Calculated properties

With HSE06 hybrid DFT, we obtain for a neutral Al-on-Ru antisite (site 2 of 3) in Ta2Ru5Al3 in P-1 (30-atom cell) a DOS near EF (about ±0.4 eV) of 0.256 states/eV per atom.